Computed values

Within DFT (r2SCAN), monoclinic Sr5Ga6O14 [P2_1/c] is found to have a modulus of rigidity of 37 GPa and an E-modulus of 100 GPa. Within hybrid DFT (HSE06), tetragonal K2MgSnTe4 [I-42m] is found to have a theoretical direct band gap of 1.78 eV and a theoretical band gap including spin-orbit coupling of 1.46 eV. Within DFT (r2SCAN), η-W3Mn3C (100) is found to have a surface energy γ of 3.06 J/m². Interstitial H in cubic Zr6In2N [Fm-3m] was studied in DFT (r2SCAN), where its lattice volume expansion due to a single hydrogen interstitial equals 0.2 Å³ and its ΔM_tot of the cell on adding one H atom equals -1.02 Bohr magnetons. orthorhombic KY2AgS4 [Cmcm] was studied in r²SCAN+rVV10, where its smallest vertical gap to the next band up among states near the conduction band edge equals 0.00 eV, its effective electron mass m_n* in the direction of lowest mass equals 0.36 m_e, its heaviest principal electron mass equals 14.18 m_e, its absolute CBM offset between spin channels equals 0.00 eV, its energy separation to the next conduction band at the CBM equals 0.05 eV and its smallest energy separation to the next band among states near the valence band maximum equals 0.13 eV. monoclinic LuY15Mo16O48 (22-1) [Cm] was studied in r²SCAN+U, where its surface energy γ equals 1.62 J/m². Cu2InBSe4 [I-4] was studied in r²SCAN+rVV10, where its formation energy E_f of the most favorable swap defect between two different elements equals 0.65 eV. LiCuVO4 [Imma] was studied in r²SCAN, with faces that a learned potential relaxed and DFT didn't, where its E_form of a 5 nm particle from MLFF-relaxed slabs not re-relaxed in DFT equals -1.958 eV per atom. orthorhombic Ca3Ni4Ge4 (101) [Immm] (no spin) was studied in DFT (r2SCAN), where its surface energy γ equals 1.10 J/m². monoclinic Ga7BSe20 [Cm] was studied in G0W0 with spin-orbit coupling, where its theoretical E_gap equals 1.89 eV. Within DFT (r2SCAN), tetragonal Ba3AlO5 (100) [I4/mcm] is found to have a surface energy γ of 0.72 J/m². ErAuGe [P63mc] was studied in DFT (r2SCAN), where its formation energy from the elements equals -0.91 eV per atom. orthorhombic TaPd6Cu5 [Pmmm] was studied in DFT (r2SCAN), where its bulk modulus equals 185 GPa. Mg15Hf48FeN16 [Fmm2] was studied in DFT (r2SCAN), where its formation energy from the elements equals -0.74 eV per atom. hexagonal Mo15Se19 (10-10) [P6_3/m] was studied in DFT (r2SCAN), where its adsorption energy E_ads of H at the r2SCAN level equals -0.01 eV, its adsorption energy E_ads of S at the r2SCAN level equals -0.05 eV and its hydrogen adsorption energy minus sulfur adsorption energy with the r2SCAN meta-GGA functional equals 0.04 eV. Within DFT (r2SCAN), tetragonal NdPtSi [I4_1md] (remark: 4f moments left out) is found to have a magnetization M of 0.00 Bohr magnetons per atom.